1. Si at an Nb site in a-Ni60Nb40, averaged over the different sites: RPBE on r²SCAN geometries (remark: not checked against measurements; a learned potential made the glass; only 1 site gave a value; sites were chosen for an easy hop of the host's atom) barrier to hop into a neighbouring Nb vacancy 0.18 eV